First-principles data

1. FeCoB in Fmmm, +3% shear strain between [010] and [100]: PBEsol total magnetic moment per atom 0.91 μB per atom
2. GeSi2N4 in P21/m, -2% biaxial strain in the (001) plane: LDA calculated band gap E_g 3.51 eV